{"formula": "PrMgGa3", "sg": "Cmcm", "xc": "DFT-r2SCAN", "remark": "4f levels left out", "calculated band gap E_g [eV]": 0.0}